Simulation summary

ωB97M-V/SMD//B3LYP-D4 gives the first reaction intermediate formed when the HF2⁻ ion cleaves the Ga-O bond of Ga(OH)2(H2O)-OGa(OH)2(H2O) (a model cluster for Ga2O3) in aqueous solution (3 further explicit waters, etchant at 1 mol/L, a path on which the metal first binds the new group; at this point: with the bond whole and a new group other than water on the metal) a Ga-F Wiberg bond order (new bond) of 0.51.